Task: estimate the rev-vdW-DF2//r²SCAN+rVV10 result for atomic Cl adsorbed on α-cristobalite SiO2(101) with 4.9 single silanols per nm² (0.61 adsorbates per nm²) (remark: the same calculation in r2SCAN+rVV10 missed its lab check).
Answer: E$_{ads}$ (negative for stable adsorption) -0.54 eV and adsorption energy per half Cl$_{2}$ molecule consumed, free Cl$_{2}$ as reference 0.88 eV

Q: What does rev-vdW-DF2 give for cyclic C(CH$_{2}$CH$_{3}$)CH$_{2}$CH$_{2}$CH$_{2}$CH adsorbed on Si-terminated NiSi$_{2}$(111) (remark: this method missed its lab check)?
A: The adsorption energy (negative values indicate binding) is -1.13 eV and the formation energy with CH$_{4}$(g) and H$_{2}$(g) as reference states is 4.76 eV.